- rhombohedral Bi2Se3 [R-3m, #166], P_Se, 6c site, 3-fold coordinated by bismuth, average site–Bi distance 2.85 Å: HSE06 distance from the P atom to its nearest neighbour, Se (charge +5) 2.24 Å, displacement of the P atom from the lattice site (charge +5) 2.27 Å